orthorhombic Ca3In2P4 [Pnnm] by r2SCAN -> formation energy -1.0 eV per atom
RbNaP2O6 [P1] by r2SCAN -> r2SCAN-calculated ε_inf 2.25